Calculated properties

compound & symmetry & system & functional & remark & average electron effective mass [m₀] & measured \\
\hline
ScInZn3O6 & R3m, no. 160 & - & PBEsol & - & 0.22 & - \\
HfAl2CaO6 & P4/mmm, no. 123 & - & r2SCAN & - & 0.60 & - \\
ZrAl2BaO6 & R32, no. 155 & - & PBEsol & - & 1.07 & - \\
YAl3InN5 & Imm2 & on the lattice of YSc3InN5 & r2SCAN & - & 0.15 & - \\
NaPO3 (sodium metaphosphate) & R3m, no. 160 & same cell size and shape as AgPO3 & LDA & - & 0.57 & - \\
InSe (indium monoselenide) & - & two-dimensional (2D) nanosheet, in-plane εxx = εyy = +2% & PBE & - & 0.17 & - \\
Al2Sc3YN6 & C2, no. 5 & (001) plane strained biaxially by -2% & PBE & doubtful & 0.30 & - \\
SnSi3C4 & P-43m, no. 215 & - & GFN1-xTB (tight binding) & - & 0.52 & - \\
Al3Ga2YN6 & P3m1, no. 156 & (11-20) plane strained biaxially by +1% & PBEsol & - & 0.22 & - \\
CaScBiTe2Se2 & P2/m & - & PBEsol & doubtful & 0.45 & - \\
CuAlBr4 (copper(I) tetrabromoaluminate) & Cmmm, no. 65 & - & LDA & - & 0.27 & - \\
MoSeTe & P63mc & - & PBE+D3(BJ) & - & 0.50 & - \\
ScInAl2N4 & I-4 & - & LDA & - & 0.32 & - \\
NbBiPb2O6 & Pmm2, no. 25 & - & PBEsol & - & 0.54 & - \\
Al3PAs2 & Cm, no. 8 & - & PBE+D3 & doubtful & 0.32 & - \\
cubic BaSnO3 & Pm-3m & - & PBEsol & - & 0.16 & BaSnO3 (cubic perovskite, Pm-3m): electron mass = 0.36 m_e (film, 7.6e+20 carriers per cm³, degenerate n-type, raised by nonparabolicity) \\
GaAlAs2 & P3m1 & - & revPBE+SOC & - & 0.09 & - \\
V6Na3N11 & P4bm, no. 100 & (100) plane strained biaxially by +1.2% & PBEsol & - & 1.45 & - \\
MnSiN2 (manganese silicon nitride) & Pna21, no. 33 & (010) plane strained biaxially by +0.5% & r2SCAN & - & 2.76 & - \\
W5S6Se4 & Cm, no. 8 & - & r2SCAN+D3(BJ) & doubtful & 0.56 & - \\
SnGeHf2O8 & Cmm2 & - & optB88-vdW & - & 0.40 & - \\
ZnCdMgO3 & P21, no. 4 & +3% (001) biaxial strain, out-of-plane dimension fixed & PBEsol & doubtful: it relaxed to a cell whose proportions differ from the given one's by over 8% & 0.19 & - \\
AlIn2N3 & P3m1, no. 156 & (0001) plane strained biaxially by -1% & PBEsol+D3 & - & 0.08 & - \\
Si5GeN8 & Pm, no. 6 & (001) plane strained biaxially by +2% & GFN1-xTB (tight binding) & - & 0.98 & - \\
Ge2SiN4 & Pm, no. 6 & - & AM05 & - & 0.34 & - \\
CuPF4 & R-3m, no. 166 & - & r2SCAN & - & 1.30 & - \\
SnMg4SiO8 & F-43m, no. 216 & (001) plane strained biaxially by +3% & LDA & - & 0.31 & - \\
In3P2As & Imm2, no. 44 & - & PBEsol+D3 & - & 0.03 & - \\
ZnScInO4 & R3m, no. 160 & - & PBEsol & - & 0.26 & - \\
GeP (germanium phosphide) & - & two-dimensional (2D) nanosheet & r2SCAN & - & 0.26 & - \\
TiHfSr2O6 & Amm2, no. 38 & -3% (001) biaxial strain, out-of-plane dimension fixed & revPBE & doubtful & 1.94 & - \\
W2Se3Te & P3m1, no. 156 & pressurized to 4 GPa & rev-vdW-DF2 & - & 0.42 & - \\